formula  space group  functional  S-wave velocity of the polycrystalline material [km/s]  Debye characteristic temperature from elastic data [K]
Zr8Pt2AgAu  I4/mmm  EAM (force field)  1.601  194.5